Simulation summary

Compound & System & Functional & Remark & E$_{TS}$(covered) − E$_{TS}$(clean), both relative to the gas phase [eV] \\
\hline
the reaction Ru(cymene)(tmm)* → Ru(tmm)* + cymene* on Ru(0001) precovered with 1.9 tmm per nm² & 1.59 nm² cell, cymene: p-cymene, tmm: trimethylenemethane & optB88-vdW//rev-vdW-DF2 & the same calculation in rev-vdW-DF2 missed its lab check on clean surfaces' barriers; DFT didn't follow the whole path; it binds differently on the clean surface; the clean surface's value is doubtful & 0.90 \\
HCHO* → HCO* + H* on Cp-precovered Ir(111) (1.9 Cp/nm²) & periodic surface cell of 1.61 square nanometres & r²SCAN+rVV10//rev-vdW-DF2 & the same calculation in rev-vdW-DF2 missed its lab check on clean surfaces' barriers; the layer has a lower arrangement that the search missed; the saddle is mainly another motion than the bond's breaking; the clean surface's cell may differ in width; the clean surface's value is doubtful & 0.00 \\
reaction Rh(acac)(cod)* → Rh(acac)* + cod* on Rh(111) precovered with 1.3 acac per nm² & 1.57 nm² cell, acac: acetylacetonate, cod: 1,5-cyclooctadiene & optB88-vdW//rev-vdW-DF2 & the same calculation in rev-vdW-DF2 missed its lab check on clean surfaces' barriers; the clean surface's value is doubtful; it binds differently on the clean surface & 0.73 \\
the reaction HCHO* → CH2* + O* on Mo(110) precovered with 1.7 PhEt per nm² & 1.75 nm² cell, PhEt: ethylbenzene & r²SCAN+rVV10//rev-vdW-DF2 & the same calculation in rev-vdW-DF2 missed its lab check on clean surfaces' barriers; the search may have missed a lower arrangement of the layer; the clean surface's cell may differ in width & 0.03 \\